First-principles data

Task: estimate the RPBE//rev-vdW-DF2 result for the surface reaction CH3OH(ads) + F(ads) → CH3O(ads) + HF(ads) on Ir(211) bearing 12.8 preadsorbed F per nm² (surface cell area 1.09 nm²) (remark: the layer rearranges into a higher form than its reference, and a lower one may exist; an adsorbed state may be short-lived; the top lies below the separated reactants or products).
Answer: Ea,rev (from separately adsorbed products) -0.49 eV

Task: estimate the rev-vdW-DF2 result for the reaction SiH4* + Cl* → SiH3* + HCl* on Si-terminated IrSi(011) (axes b < a < c) precovered with 8.9 Cl per nm² (surface cell area 1.57 nm²) (remark: this method missed its lab check on clean surfaces' barriers; DFT didn't follow the whole path).
Answer: Ea,rev (from separately adsorbed products) 1.44 eV and transition-state energy relative to that on the clean surface, both referenced to the gas phase 0.39 eV

Task: estimate the RPBE//rev-vdW-DF2 result for the reaction SiH2Cl2* → SiHCl2* + H* on Si-terminated CoSi2(111) precovered with 0.7 iPr-dad per nm² (1.49 nm² cell, iPr-dad: 1,4-diisopropyl-1,4-diazabutadiene) (remark: the saddle is mainly another motion than the bond's breaking).
Answer: Ea,rev (from separately adsorbed products) 1.32 eV and transition-state energy referenced to the vapor-phase reactant 0.66 eV

Q: What does r2SCAN+rVV10//rev-vdW-DF2 give for the elementary step SiHCl3* → SiHCl2* + Cl* on CoSi(100) (Co/Si termination, CO precoverage 3.4 nm⁻²) (surface cell area 1.17 nm²) (remark: the same calculation in rev-vdW-DF2 missed its lab check on clean surfaces' barriers; only an estimate, as no saddle converged; the slab's lower magnetic state isn't used)?
A: The Ea,rev (from separately adsorbed products) is 0.88 eV and the transition-state energy referenced to the vapor-phase reactant is -1.33 eV.

Task: estimate the RPBE//rev-vdW-DF2 result for SiH2I2(ads) → SiH2I(ads) + I(ads) on Si-terminated TaSi2(10-12), CH3-precovered at 7.9 nm⁻² (surface cell area 1.53 nm²) (remark: the surface itself rearranges; an adsorbed state may be short-lived; the layer rearranges into a higher form than its reference, and a lower one may exist; the layer has a lower arrangement that the search missed; a lower path, on which other bonds change too, may exist; the barrier may be too low, as DFT didn't follow the whole path).
Answer: Ea,rev (from separately adsorbed products) 1.90 eV

Task: estimate the optB88-vdW//rev-vdW-DF2 result for the decomposition of SiH2Cl2* into SiH2Cl* and Cl* over Si-terminated C54 TiSi2(111) with CH3 preadsorbed at 10.3 × 10¹⁴ cm⁻² (surface cell area 1.36 nm²) (remark: the same calculation in rev-vdW-DF2 missed its lab check on clean surfaces' barriers; the surface itself rearranges; the layer rearranges into a higher form than its reference, and a lower one may exist; an adsorbed state may be short-lived; the layer has a lower arrangement that the search missed; the layer rearranges into a lower form than its reference; may include a further rebuilding of the surface; the barrier may be too low, as DFT didn't follow the whole path).
Answer: Ea,rev (from separately adsorbed products) 1.34 eV

Q: What does r2SCAN+rVV10//rev-vdW-DF2 give for the dissociation of adsorbed SiH4 into adsorbed SiH3 and H on F-precovered Ru(0001) (11.8 F atoms per nm²) (surface cell area 1.02 nm²) (remark: the same calculation in rev-vdW-DF2 missed its lab check on clean surfaces' barriers; an adsorbed state may be short-lived; the barrier may be too high, as the path starts above the reactants' lowest state; the layer rearranges into a higher form than its reference, and a lower one may exist; a lower path, on which other bonds change too, may exist; the barrier may be too low, as DFT didn't follow the whole path)?
A: The Ea,rev (from separately adsorbed products) is 0.43 eV.

Task: estimate the r2SCAN+rVV10//rev-vdW-DF2 result for WCl5* + Si* → WCl4* + SiCl* on tetragonal WSi2(112) (Si termination, precovered with 14.5 Si per nm²) (surface cell area 1.24 nm²) (remark: the same calculation in rev-vdW-DF2 missed its lab check on clean surfaces' barriers; the surface itself rearranges; an adsorbed state may be short-lived; the layer rearranges into a lower form than its reference; the barrier may be too high, as the path starts above the reactants' lowest state; the search may have missed a lower arrangement of the layer; the path may rise further; only an estimate, as no saddle converged; further bonds break past the saddle).
Answer: Ea,rev (from separately adsorbed products) 2.70 eV

Q: What does r2SCAN+rVV10//rev-vdW-DF2 give for the reaction CN* → C* + N* on Ru/Si-terminated CsCl-type RuSi(110) precovered with 14.4 Si per nm² (0.97 nm² cell) (remark: the same calculation in rev-vdW-DF2 missed its lab check on clean surfaces' barriers; the surface itself rearranges; only an estimate, as no saddle converged)?
A: The Ea,rev (from separately adsorbed products) is 2.55 eV and the transition-state energy relative to that on the clean surface, both referenced to the gas phase is -0.91 eV.

Task: estimate the RPBE//rev-vdW-DF2 result for the dissociation of adsorbed CH3CH2I into adsorbed CH3CHI and H on F-precovered Rh(111) (9.9 F atoms per nm²) (surface cell area 1.01 nm²) (remark: an adsorbed state may be short-lived).
Answer: Ea,rev (from separately adsorbed products) 0.45 eV

Task: estimate the rev-vdW-DF2 result for SiH2Cl2* → SiHCl2* + H* on Ni/Si-terminated NiSi(111) with 1.9 Me-amd per nm² (1.54 nm² cell, Me-amd: N,N'-dimethylacetamidinate) (remark: this method missed its lab check on clean surfaces' barriers; the layer rearranges into a higher form than its reference, and a lower one may exist; the barrier may be too high, as the path starts above the reactants' lowest state; the search may have missed a lower arrangement of the layer; the saddle is mainly another motion than the bond's breaking).
Answer: Ea,rev (from separately adsorbed products) 1.59 eV

Task: estimate the RPBE//rev-vdW-DF2 result for the reaction H2O2* → OOH* + H* on Mo(110) precovered with 10.7 O per nm² (1.12 nm² cell) (remark: the layer rearranges into a lower form than its reference; a bond is so stretched that an adsorbate may be little more than its pieces; a pose with a barely broken bond is lower; includes a transfer of charge that depends on the cell, and is probably overstated; an adsorbed state may be short-lived; the layer has a lower arrangement that the search missed; only an estimate, as no saddle converged).
Answer: Ea,rev (from separately adsorbed products) 2.07 eV